DFT results

Formula	Space group	Theory	Spin Hall conductivity in r2SCAN [ħ/e S/cm]	Spin Hall conductivity in r2SCAN with the spin along its own flow [ħ/e S/cm]
Hf5Ta7C8	R3m	r2SCAN, intrinsic part, bands filled at 300 K	-1001	172
trigonal HHf2N	No. 156	r2SCAN, intrinsic part, bands filled at 300 K	-506	213